| Crystal | System | Functional | Remark | Co 2p3/2 BE shift from the substrate signal [eV] |
|---|---|---|---|---|
| bare CoSi2(111), ending in a Si-Co-Si trilayer | surface Co atom (bonded to 7 Si, and to W of the adsorbate; 0.4 Å below the adsorbate-free surface's top heavy atom) beside intact adsorbed WCl5, coverage 0.91 per nm² | RPBE ΔSCF on r²SCAN+rVV10 geometries | its lab check passed, but had no case like this; may be in another magnetic state; at best metastable, as a reacted form is lower | 0.08 |
| pristine Co(0001) | surface Co atom (bonded to H and 9 Co, and to Si of the adsorbate; 0.1 Å above the adsorbate-free surface's top heavy atom; one of 4 alike) beside intact adsorbed Si2H6, θ = 1.19 nm⁻² | PBEsol ΔSCF on r²SCAN+rVV10 geometries | its lab check passed, but had no case like this; partly dissociated, with a bond stretched by over 18%; at best metastable, as a reacted form is lower; about the mean of a spin-split line | 0.02 |